compound, system, theory, remark, log10 of the forward rate constant in s⁻¹ at 200 °C, log10 of the forward rate constant in s⁻¹ at 300 °C, log10 of the forward rate constant in s⁻¹ at 400 °C
reaction HI* → H* + I* on Mo(110) precovered with 2.3 acac per nm², "1.75 nm² cell, acac: acetylacetonate", harmonic transition-state theory on RPBE//rev-vdW-DF2, "the layer has a lower arrangement that the search missed; the saddle is mainly another motion than the bond's breaking; the reactant is unbound in this method, so this means little", 7.2, 8.2, 8.9
reaction (CH3)2NNH2* → N(CH3)2* + NH2* on Rh(111) precovered with 1.9 acac per nm², "1.57 nm² cell, acac: acetylacetonate", harmonic transition-state theory on r2SCAN+rVV10//rev-vdW-DF2, "the same calculation in rev-vdW-DF2 missed its lab check on clean surfaces' barriers; the slab's lower magnetic state isn't used; may be too fast, as any rise to the separated fragments isn't counted", 9.0, 10.1, 10.9
the reaction Ir(EtCp)(CO)2* → Ir(EtCp)(CO)* + CO* on Ir(111) precovered with 7.4 O per nm², 1.61 nm² cell, harmonic transition-state theory on RPBE//rev-vdW-DF2, "the saddle has no imaginary mode on a rigid slab; may be too fast, as any rise to the separated fragments isn't counted; the reactant is unbound in this method, so this means little", 8.2, 9.0, 9.6
reaction Ru(Me-amd)2(CO)2* → Ru(Me-amd)(CO)2* + Me-amd* on Ru(10-15) precovered with 10.6 B per nm², "1.69 nm² cell, Me-amd: N,N'-dimethylacetamidinate", harmonic transition-state theory on optB88-vdW//rev-vdW-DF2, "the same calculation in rev-vdW-DF2 missed its lab check on clean surfaces' barriers; the surface itself rearranges; a bond is so stretched that an adsorbate may be little more than its pieces; the search may have missed a lower arrangement of the layer; only an estimate, as no saddle converged; may be too fast, as any rise to the separated fragments isn't counted", 10.0, 10.4, 10.7